In4Sc4Te7Se (No. 160)
functional: LDA
calculated energy gap: 0.00 eV

PdCuSn (P4/nmm)
functional: LDA
calculated energy gap: 0.00 eV